Simulation summary

monoclinic C11H16NO5P (P21) / DFT-HSE06 / computed band gap: 5.2 eV
tetragonal Bi2Sc4O (I4/mmm) / DFT-r2SCAN / computed band gap: 0.0 eV
monoclinic Ti4AcCa3O12 (Pm) / r2SCAN+U / computed band gap: 0.0 eV
trigonal MoW3Te2Se6 (P3m1) / DFT-HSE06 / computed band gap: 0.9 eV